Simulation summary

formula	space group	system	theory	Co site moment, m(Co) [μB]
Cu	Fm-3m	foreign Co atom on the (111) crystal face, Co dopant occupying a surface Cu lattice site in the middle of the terrace, one dopant per 7.6 Å step length, non-reconstructed (332) vicinal slab, 11.7 Å terraces, close-packed B-step with a triangular microfacet	LDA on rescaled PBEsol geometries	1.1
Mo3Si	Pm-3n	cobalt-on-molybdenum substitution	RPBE on r2SCAN geometries	0.7